{"compound": "MgSnN2", "space_group": "P3m1", "system": "constrained to the MgGeN2 lattice", "method": "PBE", "remark": "without LO-TO splitting", "highest-frequency Γ mode without LO–TO splitting [cm^-1]": 743}
{"compound": "L10 TiAl", "method": "PBE+rVV10L", "lowest zone-center optical phonon frequency (negative if imaginary) [cm^-1]": 266.2}